Calculated properties

Task: estimate the RPBE ΔSCF on r²SCAN+rVV10 geometries result for a surface Ti atom (bonded to H and 8 Si; 0.1 Å below the adsorbate-free surface's top heavy atom) beside intact adsorbed acetone on bare C54-phase TiSi2(001) (adsorbed at a surface density of 0.64 × 10¹⁴ per cm²) (remark: its lab check passed, but had no case like this; the thin slab distorts; the surface is metastable, as it has a lower form; its calibration, in a metal, may not carry over).
Answer: Ti 2p3/2 core-level binding energy (CLBE, Fermi-level reference, aligned to one measured peak) 453.71 eV

Q: What does RPBE ΔSCF on r²SCAN+rVV10 geometries give for a surface Ti atom (bonded to 5 N, and to Cl of the adsorbate; level with the adsorbate-free surface's top heavy atom; one of 4 alike) beside intact adsorbed MoCl5 on pristine TiN(100) (adsorbed at a surface density of 0.86 × 10¹⁴ per cm²) (remark: its lab check passed, but had no case like this; may be in another magnetic state; its calibration, in a metal, may not carry over; may include a change of magnetic state)?
A: The Ti 2p3/2 core-level binding energy (CLBE, Fermi-level reference, aligned to one measured peak) is 454.71 eV.